NbWSe₃Te [P3m1], point defect Bi_W, on 1 of 4 sublattice sites | rVV10 | ΔE_sub: 2.8 eV
HfNb₂CN₂ [P3̄m1], point defect Na_Hf, on 1 of 4 sublattice sites | PET-OMat-S (machine-learned potential) | ΔE_sub: 1.5 eV
GaAl₅N₆ [P31m], point defect C_N (site 2 of 3), on 1 of 18 sublattice sites | r2SCAN | ΔE_sub: 4.9 eV
β-germanium nitride, point defect In_Ge, on 1 of 12 sublattice sites | PBEsol+D3(BJ) (remark: doubtful: it includes the strain energy of another functional's geometry) | ΔE_sub: 2.7 eV
GeSi₃ [R3m], point defect Ga_Ge (site 2 of 4), on 1 of 12 sublattice sites | PBE (remark: doubtful: it includes the strain energy of another functional's geometry) | ΔE_sub: 0.4 eV
wurtzite zinc telluride [P6₃mc], point defect Bi_Te, on 1 of 18 sublattice sites | r2SCAN (remark: doubtful: it includes the strain energy of another functional's geometry) | ΔE_sub: 2.2 eV
SnSi₄Ge₅ [Cm], point defect Bi_Si (site 4 of 4), on 1 of 12 sublattice sites | PET-OMat-S (machine-learned potential) | ΔE_sub: 0.9 eV
B20 PtAl [P213], Zn substituting for Al, 1 in 16 | PBEsol | ΔE_sub: 1.2 eV